Calculated properties

Calculations on gaseous CF3NF2 (name: pentafluoromethylamine) with binary-encounter-Bethe (BEB) theory on G0W0 levels//ωB97X-D3(BJ) (remark: not checked against measurements) yield an electron-impact total ionization cross section (TICS) at 15 eV of 0.0912 Å², an electron-impact total ionization cross section (TICS) at 20 eV of 0.825 Å², an electron-impact total ionization cross section (TICS) at 30 eV of 3.31 Å², an electron-impact total ionization cross section (TICS) at 50 eV of 6.41 Å², an electron-impact total ionization cross section (TICS) at 70 eV of 7.85 Å² and an electron-impact total ionization cross section (TICS) at 100 eV of 8.61 Å².
With binary-encounter-Bethe (BEB) theory on G0W0 levels//ωB97X-D3(BJ), we obtain for gaseous ZrF2Cl (name: chlorodifluorozirconium) (remark: not checked against measurements) a k<sub>ion</sub> (Maxwellian electrons, k<sub>BT</sub> = 2 eV) of 3e-16 m³/s, a k<sub>ion</sub> (Maxwellian electrons, k<sub>BT</sub> = 3 eV) of 2.1e-15 m³/s, a k<sub>ion</sub> (Maxwellian electrons, k<sub>BT</sub> = 5 eV) of 1.3e-14 m³/s and a k<sub>ion</sub> (Maxwellian electrons, k<sub>BT</sub> = 10 eV) of 6.6e-14 m³/s.
With a mean-field microkinetic model on optB88-vdW//rev-vdW-DF2 (worse than guessing on published processes), we obtain for thermal ALD of CuAl2 on Al/Cu-terminated θ-CuAl2(101) from [Cu(Me-amd)]2, then Al(CH3)3 (doses: 10 Pa for 2 s then 100 Pa for 10 s, with 5 s purges, Me-amd: N,N'-dimethylacetamidinate) (remark: this model missed its lab check; growth from the precursor alone may be false; the precursor already loosens a ligand as it lands; the model has no sink for the precursor's carbon, so any that stays limits growth; saturation is unsure, as dense layers rebuild the surface; no growth of CuAl2, with solid C favoured; that may be false, as this functional puts deposition too far uphill) a net Al deposition per ALD cycle at 100 °C of 0.00 atoms/nm² and a net Cu deposition per ALD cycle at 100 °C of 0.012 atoms/nm².
With CCSD(T)//ωB97X-D3(BJ), we obtain for the gas-phase dissociative electron attachment e⁻ + GeMe3(O2CH) → GeMe2(O2CH)⁻ (rearranged) + CH3 (remark: not checked against measurements) a thermochemical threshold at 0 K of 1.42 eV.
With r2SCAN+rVV10, we obtain for one adsorbed N atom on an Ag(100) substrate (remark: not checked against measurements) an energy of adsorption from the free atom (negative for stable adsorption) of -2.531 eV.
Calculations on TiO2 in P42/mnm (rutile-type structure, in tension along [001], other stresses relaxed) with DFT (r2SCAN) (remark: past the first instability in r2SCAN) yield a d(Ti–O) of the most stretched bond at tensile strain ε = 30% of 2.256 Å, a d(Ti–O) of the most stretched bond at tensile strain ε = 32.5% of 2.287 Å, a d(Ti–O) of the most stretched bond at tensile strain ε = 35% of 2.318 Å, a d(Ti–O) of the most stretched bond at tensile strain ε = 37.5% of 2.350 Å, a d(Ti–O) of the most stretched bond at tensile strain ε = 40% of 2.382 Å and a d(Ti–O) of the most stretched bond at tensile strain ε = 42.5% of 2.415 Å.
Calculations on B incorporated on the Al sublattice paired with B incorporated on the Al sublattice in AlN (aluminum nitride) (charge -1, spin 1/2, about C1 symmetry, nucleus: Al with 4 N at 1.90 to 1.96 Å, 3.06 Å from the atom with the most spin) with DD-PBE0 on HSE06 geometries (remark: this charge is never the stable one) yield a quadrupole coupling constant C<sub>Q</sub>(²⁷Al) of 4.16 MHz and a Voronoi spin population of the atom of 0.016 electrons.
With rev-vdW-DF2//r2SCAN+rVV10, we obtain for the reaction CdCl* + F* + HCl(g) → CdCl2* + HF(g) at a top Cd atom (originally bonded to 7 F) on CdF2(111) (1.50 nm² cell) (remark: not checked against measurements) a reaction energy for uptake of the ligand of -0.69 eV.
With HSE06-D3(BJ)//r2SCAN+rVV10, we obtain for the etch step ClF3(g) → ClF (on 1 Si) + 2 F (each on 1 Si) (ClF3 breaking its Cl-F bond) on pristine β-Si<sub>3</sub>N<sub>4</sub>(0001) (periodic slab with a lateral area of 1.50 nm²) (remark: not checked against measurements; its electronic state is in doubt; the surface is metastable, as it has a lower form) a product energy minus the sum of the isolated reactant energies of -7.90 eV.
Calculations on Be solute in Nb<sub>2</sub>N (diniobium nitride) in No. 162 (rich limits from the elemental reference phases or the onset of spontaneous vacancy formation, neglecting secondary compound phases) with DFT (r2SCAN) (remark: not checked against measurements) yield an equilibrium interstitial diffusion activation energy Q in the Nb-rich limit, measured from its lowest-energy site of 3.25 eV and an equilibrium interstitial diffusion activation energy Q in the N-rich limit, measured from its lowest-energy site of 3.26 eV.
With r2SCAN+rVV10, we obtain for the band of the O-H stretch of OH bonded to Ga (one mode per cell) at the reacting site before the step O-H* + O-AlMe2* → (O)2AlMe* + CH4 (earlier: AlMe3 monomer binds at O-H and loses Me as CH4) on amorphous InGaZnO4 with 6.9 OH per nm² (1.2 nm² cell) (remark: not checked against measurements; one small patch, and a learned potential made the glass; noisy force constants) an I<sub>IR</sub> per cell (E ⊥ surface) of 3.7 km/mol.
With HISS, we obtain for Be on Si's site next to Mg on Si's site in 4H-SiC in P63mc (on the hexagonal site of Si and the hexagonal site of Si, net spin 2 μB at charge 0 and 1 μB at charge -1, in a metastable form at charge -1) (remark: the spin is unsure; such values missed their lab check) a free-to-bound emission linewidth at 0 K (electron capture in charge state 0) of 0.41 eV and a luminescence band width at 0 K for capture of a hole by the defect with charge -1 of 0.39 eV.
Calculations on Ba-substituted polar orthorhombic Hf<sub>0.5</sub>Zr<sub>0.5</sub>O<sub>2</sub> with Ba on 6.25% of cation sites and 3.12% of the O sites vacant to compensate it (Hf<sub>15</sub>Zr<sub>15</sub>Ba<sub>2</sub>O<sub>62</sub> SQS supercell, one configuration, matched to the polar phase's (111) plane at +2% biaxial strain, own lowest-energy orientation) with r2SCAN+rVV10 (remark: the best-oriented polar phase is strongly distorted) yield a Bader charge of Ba (average) of 1.54 e, a Bader charge of Hf (average) of 2.72 e, a Bader charge of Zr (average) of 2.68 e and a Bader charge of O (average) of -1.36 e.
With r2SCAN with a full core hole, we obtain for an O atom (of a hydroxyl; neighbours Ga at 1.85 Å (which has 4 O), Ga at 2.09 Å (5 O); H at 0.987 Å; 0.99 Å from the defect) at interstitial H (charge +1; as a hydroxyl; nearest metals Ga at 2.3 Å, Ga at 2.4 Å, Ga at 2.6 Å, Zn at 2.6 Å and Zn at 3.0 Å) in amorphous oxide of Ga and Zn in the atomic ratio 2:1 (1 eV smearing, energy calibration from the experimental ZnO peak position) (remark: such values missed their lab check; a learned potential made the glass) an O K-edge absorption onset at a cross section of 0.25 Mb of 533.38 eV, a normalized first moment of the O K-edge XAS spectrum over 528–548 eV of 539.73 eV, an oxygen K-edge absorption peak energy (1st of 3 peaks) of 534.8 eV, a position of the 2nd of 3 oxygen K-edge absorption peaks of 538.1 eV and an O K-edge absorption peak energy (3rd of 3 peaks) of 541.0 eV.
Calculations on the reaction Zn-O + NH3 → Zn-NH2 + H-O of one molecule with one Zn-O bond in amorphous ZnSnO3 (at one 2.09 Å bond picked as typical, with the attacked Zn bonded to 4 O, and the leaving O to 2 Sn and 1 Zn at angles of 95° and 140° to the bond, in the product) with r2SCAN+rVV10 (remark: a learned potential made the glass; other bonds change too) yield a Bader atomic charge Q of the attacked zinc centre of 1.27 e, a net atomic charge of the leaving O from Bader analysis of -1.32 e, a Bader charge on the N atom of the molecule of -1.38 e and a Bader effective charge of the H atom that undergoes transfer of 0.64 e.
With DFT (LDA), we obtain for an uncharged 180° domain wall in an SnS-type monolayer of Pb2STe (Pb and S above, Pb and Te below) (initial guess with the wall lying between two rows, two walls every 10 cells) (remark: not checked against measurements; the wall may be at a saddle, and functionals differ widely) a domain wall formation energy (< 0 when stripe domains are lower in energy) of 13.71 meV/Å, a maximum-slope wall width between rows of 5.8 Å and a max. polar off-centering between DWs divided by the monodomain value of 1.01.